Simulation summary

β-PbF2(111) slab, ligand transfer F* + SiCl2(CH3)2 → Cl* + SiFCl(CH3)2, which hands Cl to a top Pb atom (originally bonded to 7 F), simulation cell with a 1.35 nm² cross-section parallel to the surface by r2SCAN+rVV10 (remark: may include a rearrangement of the surface) => Cl-Pb distance in the product between the atoms that were meant to bond 3.08 Å